DFT results

1. Sb(OH)₂⁺ + OH + 2e⁻ channel in electron ionization of gas-phase Sb(OH)₃: CCSD(T)//ωB97X-D3(BJ) (remark: not checked against measurements) reaction threshold energy from thermochemistry at 0 K 11.29 eV
2. barium-doped HfO₂ in the polar Pca2_1 phase, Ba on 3.12% of cation sites with compensating V_O on 1.56% of O sites, (111) layer under equibiaxial strain of -2%, one Hf₃₁BaO₆₃ special quasi-random cell, domain-wall-free switching with interchange of spacer and polar sublayers: r²SCAN+rVV10 (remark: not checked against measurements) energy barrier for polarization reversal 72.7 meV per formula unit, energy of the switched state referenced to the as-built state, dopants staying on the same sites 45.6 meV per formula unit, spontaneous polarization Ps (half the switched charge along c) 52.6 μC/cm², out-of-plane spontaneous polarization 31.3 μC/cm²
3. rutile SnO2 (space group P42/mnm), Fe on Sn's site, charge 0, spin 2, about D2h symmetry, nucleus: Fe with 6 O at 1.91 to 2.06 Å, part of the defect and with the most spin: PBEsol on HSE06 geometries N↑ − N↓ in the atom's Voronoi cell 3.265 electrons
4. isolated F⁰–Mg⁰ atom pair, lowest electronic state found, relative to the separated-atom limit: scalar-relativistic PBE0 (remark: not checked against measurements; the basis may hold a barely bound electron too tightly) interatomic potential at 0.125 Å 5765.5 eV
5. amorphous SiO2 with 4.1 OH per nm², reaction O-H* + TiCl4 → O-TiCl3* + HCl at a full inhibitor layer of bis(dimethylamino)dimethylsilane (bound by SiMe2(NMe2)2 + H* → SiC4H12N* + C2H7N; 2.1 per nm²), 1.45 nm² cell: r²SCAN+rVV10 (remark: one patch of a glass that a learned potential made; the slab has a lower form) d(H–Cl) of the reacting pair at the TS 1.40 Å, d(Ti–O) of the reacting pair at the TS 1.93 Å, d(O–H) of the reacting pair at the TS 1.42 Å, d(Ti–Cl) of the reacting pair at the TS 2.86 Å
6. sinoite (Si₂N₂O), Sb replacing Si, charge-state-specific ground-state geometry: DD-r²SCAN (remark: the supercell may bias an open shell's anisotropy; not checked against measurements) formation energy sensitivity to equibiaxial tensile strain in the (001) plane for the defect with charge 0, ∂E_form/∂ε -193 meV/%, strain coefficient of the formation energy for uniaxial stress along [100], tension positive, charge state q = 0 -115 meV/%
7. Li₂AgIn (space group #216), r2SCAN-optimized geometry: HSE06 + Boltzmann transport with a constant mean free path (remark: the same calculation in r2SCAN missed its lab check) ordinary low-field Hall coefficient RH at 295 K (negative for electrons) 0.668 ×10⁻¹⁰ m³/C
8. Si-O bond-breaking step in wet etching of Al silicate by aqueous HF₂⁻ (cluster model Si(OH)₃-OAl(OH)₂(H₂O)), explicit solvation by 3 further H2O, 1 mol dm⁻³ etchant, by an associative mechanism: ωB97M-V/SMD//B3LYP-D4 (remark: this method missed its lab check; includes the metal's uptake of water; the metal may hold too few waters; forms with a further bridge, which can be much lower, were left out) free energy of the pre-reaction complex with respect to the isolated reactants at 25 °C -15.0 kJ/mol, Gibbs free energy of the first transition state (Si-F bond formation and H transfer) relative to the separated reactants at 25 °C 36.9 kJ/mol, ΔG for forming the first intermediate, an adduct, from the separate reactants at 25 °C 27.8 kJ/mol, G(TS2, 3 H transfers) − G(separated reactants) at 25 °C 37.7 kJ/mol, relative free energy at 25 °C of the adduct formed as the second intermediate, with the sum of the isolated reactants set to zero 4.6 kJ/mol, relative Gibbs energy of TS3 (Si-O scission, 25 °C, separated reactants = 0) 12.9 kJ/mol